At the r2SCAN+D3(BJ)-ATM level, Ag substituting for Ge in GeHfO3 (R3m) (1 in 7) shows a computed widest band gap in the vicinity of the Fermi level of 3.386 eV and a computed E_LUMO − E_HOMO of 0.000 eV.
According to r2SCAN, the (110) face of rubidium telluride (Rb2Te5) (C2/m) (20.2 Å film) has a VBM depth below vacuum of 3.70 eV.
According to optB88-vdW, Br1 I5 Ti1 Zr1 (Cm) has a volume per atom of 35.9 Å³/atom.
At the SevenNet-0 (machine-learned potential) level, TaNiPdAu (F222) (remark: doubtful: it relaxed to a cell whose proportions differ from the given one's by over 8%) shows an incompressibility of 206 GPa.